DFT results

With ωB97M(2)//PBE0-D3(BJ), we obtain for the gas-phase reaction [B(NEt2)3]2 → 2 B(NEt2)3 (remark: not checked against measurements; the dimer is a loose pair) a Δ_dissH(298 K) of 28.1 kJ/mol.

Calculations on an isolated pair of neutral H and Mg atoms (lowest electronic state found, relative to the separate atoms) with scalar-relativistic PBE0 (remark: not checked against measurements) yield a pair potential V(r) at r = 0.6 Å of 29.05 eV, a pair potential V(r) at r = 0.7 Å of 19.62 eV, a pair potential V(r) at r = 0.8 Å of 12.98 eV, a pair potential V(r) at r = 0.9 Å of 8.247 eV, a pair potential V(r) at r = 1 Å of 4.902 eV and a pair potential V(r) at r = 1.1 Å of 2.581 eV.

With r²SCAN, we obtain for gadolinium- and gallium-doped Pca2_1 Hf0.5Zr0.5O2 with the two dopants on 6.25% and 6.25% of the cation sites respectively and 3.12% of the O sites vacant for charge compensation (stress-free, Hf14Zr14Gd2Ga2O62 SQS supercell, one configuration) (remark: not checked against measurements) an orientationally averaged ε_∞ of 4.74.

With ωB97M-V/SMD//B3LYP-D4, we obtain for hydrolysis of the Si–N bond in the silicon nitride cluster model Si(NHSiH3)3-NH2 by water in aqueous solution (in neat water with 3 additional explicit waters, associative route) (remark: this method missed its lab check) a Gibbs free energy of the reactant complex relative to the separated reactants at 25 °C of 17.7 kJ/mol, a Gibbs free energy of the first transition state (Si-O bond formation) relative to the separated reactants at 25 °C of 89.0 kJ/mol, a Gibbs free energy of the intermediate (adduct) relative to the separated reactants at 25 °C of 3.1 kJ/mol and a Gibbs free energy of the product complex relative to the separated reactants at 25 °C of -32.3 kJ/mol.

Calculations on the reaction in water in which HO2⁻ oxidizes the Si-H bond of Si(GeH3)2(OH)-H (a molecular model of SiGe) (3 additional explicit water molecules, 1 M etchant, stepwise oxidation) with ωB97M-V/C-PCM//B3LYP-D4 (remark: this method missed its lab check) yield a Gibbs free energy of the reactant complex relative to the separated reactants at 25 °C of -21.5 kJ/mol, a Gibbs free energy of the first transition state (Si-O bond formation) relative to the separated reactants at 25 °C of 11.6 kJ/mol, a Gibbs free energy of the intermediate (adduct) relative to the separated reactants at 25 °C of -19.2 kJ/mol and a Gibbs free energy of the product complex relative to the separated reactants at 25 °C of -446.6 kJ/mol.

With rev-vdW-DF2, we obtain for a parallel bilayer of MoS2 sliding from AbA BcB to AbA CaC stacking (at -1% biaxial strain, sites lettered from the bottom, anions in capitals) (remark: not checked against measurements; sensitive to the choice of valence shells) a shear domain wall energy (Frenkel-Kontorova model) of 0.979 eV/nm, a tensile DW energy (FK model) of 1.578 eV/nm and a tensile soliton width (Frenkel-Kontorova model) of 6.43 nm.

With PBE0-D3(BJ), we obtain for the gas-phase reaction TiCl3(NEt2) → TiHCl3 + EtN=CHMe a size of the imaginary frequency along the reaction coordinate at the transition state of 194 cm⁻¹, a d_TS(C-H), breaking bond of 1.921 angstrom, a d_TS(Ti-N), breaking bond of 2.182 angstrom and a d(Ti-H) of the forming bond in the transition state of 1.703 angstrom.

Calculations on a shorted capacitor of polar (Pca21) Hf0.5Zr0.5O2 (001) between W(110) electrodes (8 cation planes thick, ordered alloy, bcc W strained to fit the film, abrupt single-domain model, polarization counted from cubic fluorite, with 1/2 H added for each outermost cation at its top interface) with r2SCAN+rVV10 (remark: not checked against measurements) yield a ΔΦ_Bn (mean of top and bottom interfaces, up minus down polarization) of -0.20 eV, an energy difference between the two polarisation directions (upward minus downward) of -0.13 J m-2 and a top-contact voltage for zero energy difference between opposite polarizations, to linear order of 0.11 V.

With B2GP-PLYP-D3(BJ)//ωB97X-D3(BJ), we obtain for the gas-phase dissociative ionization e⁻ + GaMe(SMe) → Ga(SMe) + CH3⁺ + 2 e⁻ (remark: not checked against measurements) a thermochemical reaction threshold ΔE(0 K) of 10.93 eV.

Calculations on a vacancy of N next to a vacancy of Si in β-Si3N4 (P63/m) (charge +1, spin 1, on the N site with 3 Si at a mean 1.73 Å, about C1 symmetry, nucleus: N with 2 Si at 1.64 Å, 3.09 Å from the atom with the most spin) with r2SCAN on HSE06 geometries (remark: in a test radical the isotropic part was over 25% off the all-electron value) yield a ¹⁴N isotropic hyperfine coupling constant of 16.2 MHz and a ¹⁴N dipolar HFCC A_dip (A∥ = A_iso + 2A_dip) of 3.17 MHz.

With r²SCAN, we obtain for NiAl (Pm-3m) (under a constant hydrostatic pressure of 8 GPa, in tension along [111], other stresses relaxed, stress and strain counted from the hydrostatic state) (remark: past the first instability in r2SCAN) a σ_true (tension, ε = 30%) of 30.6 GPa and a σ_true (tension, ε = 32.5%) of 30.0 GPa.

With optB88-vdW on rev-vdW-DF2 geometries, we obtain for an ordered monolayer of the carboxylic acid C13H23F3O2 (R-COOH → RCOO* + ½ H2, R = 12,12,12-trifluorododecyl) on unmodified copper (111) (coverage 3.04 molecules nm⁻², 1 per surface cell) (remark: not checked against measurements) a per-molecule reaction energy ΔE_r (from the uncoated surface and gaseous reactant, ΔE_r < 0 favorable) of -2.04 eV.